[WC] Mg3RuZn8 in P3m1, Sn on the Mg site (next to 1 Mg, 3 Ru and 12 Zn), 1 in 9: density of states N(E) averaged over approximately E_F ± 0.4 eV = 0.257 states/eV per atom
[r2SCAN] Fe2Pd9Bi in P4/mmm: density of states N(E) averaged over approximately E_F ± 0.4 eV = 0.675 states/eV per atom, near-E_F spin polarization = -41.99 %, largest on-site spin moment = 3.552 μB
[HSE06] Fe8Pt in I4/mmm, neutral Pt-on-Fe antisite defect (next to 12 Fe and 2 Pt), 27-atom cell: density of states N(E) averaged over approximately E_F ± 0.4 eV = 0.399 states/eV per atom, near-E_F spin polarization = -41.00 %, total magnetic moment per cell = 70.51 μB, largest on-site spin moment = 3.275 μB
[MS0] LiZrCuAu3 in R3m: density of states N(E) averaged over approximately E_F ± 0.4 eV = 0.515 states/eV per atom